Relaxed structures from a DFT study of the gas-phase abstraction Cu(iPr-amd) + O → Cu(CH3CH(CH2)NC(CH3)NCH(CH3)CH3) + OH; iPr-amd: N,N'-diisopropylacetamidinate

They can include metastable forms and fragments. Learned potentials proposed many of the starting structures.

The products' complex (8 C, 1 Cu, 17 H, 2 N and 1 O atoms, triplet), relaxed in ωB97X-D3(BJ):
29
pbc="F F F"
Cu 1.767 0.138 0.215
C -2.056 -0.388 -0.167
H -2.197 -0.527 -1.25
H -2.417 -1.292 0.339
H -2.663 0.47 0.152
C -0.599 -0.156 0.124
N 0.261 -1.101 0.495
C 0.016 -2.53 0.394
H -0.896 -2.785 0.97
C -0.177 -2.972 -1.025
H 0.417 -2.501 -1.815
H -0.727 -3.89 -1.257
H 4.034 0.126 0.921
C 1.193 -3.258 1.061
H 1.288 -2.936 2.109
H 1.049 -4.349 1.034
H 2.131 -3.013 0.538
N 0.021 1.007 0.017
C -0.579 2.258 -0.411
H -1.456 2.048 -1.052
C -1.045 3.075 0.798
H -1.499 4.028 0.483
H -0.188 3.296 1.454
H -1.787 2.517 1.391
C 0.442 3.027 -1.247
H 0.029 3.987 -1.594
H 1.343 3.236 -0.646
H 0.75 2.44 -2.126
O 3.544 0.042 0.096

The reactants' complex (8 C, 1 Cu, 17 H, 2 N and 1 O atoms, triplet), relaxed in ωB97X-D3(BJ):
29
pbc="F F F"
Cu 0.136 -1.748 0.816
C -0.067 1.753 -0.872
H 0.808 2.377 -0.657
H -0.958 2.246 -0.452
H -0.201 1.692 -1.961
C 0.076 0.375 -0.283
N -0.743 -0.634 -0.537
C -1.866 -0.613 -1.457
H -2.257 0.419 -1.536
C -2.978 -1.497 -0.896
H -3.301 -1.138 0.093
H -2.614 -2.531 -0.779
H -3.851 -1.512 -1.566
C -1.433 -1.076 -2.852
H -2.28 -1.062 -3.558
H -0.636 -0.432 -3.255
H -1.04 -2.104 -2.8
N 1.019 -0.003 0.572
C 1.928 0.862 1.3
H 2.317 1.637 0.612
C 3.109 0.024 1.782
H 3.837 0.642 2.331
H 3.621 -0.451 0.931
H 2.756 -0.775 2.454
C 1.219 1.558 2.467
H 0.812 0.804 3.16
H 1.913 2.204 3.028
H 0.383 2.179 2.111
O 0.293 -3.197 1.804
